Simulation summary

* hydroxylated low-cristobalite SiO2(101) with 4.9 non-geminal silanols per nm², etch step (*O)3Si(OH) + HF(g) → (*O)2SiF(OH) + *OH (HF breaking the Si-O back bond), periodic surface cell, 1.63 nm² in area: r2SCAN+rVV10 length of the new Si-F bond in the product 1.59 Å, length of the new O-H bond in the product 0.96 Å